Calculated properties

Formula & System & Theory & Remark & Frozen-geometry removal energy E_rem of neutral Cl [eV] \\
\hline
H/Si(100)-(2×1) (1 H per dimer atom, then H → Cl at 0.8 nm⁻²) & recoil ejection of Cl from the surface, momentum imparted along the outward normal to the topmost atom, Cl, held to the surface by 1 Cl-Si bond, 1.18 nm² surface cell at 0 K & HSE06 on r²SCAN geometries & the same calculation in r2SCAN missed its lab check on differences between elements' cohesive energies & 4.16 \\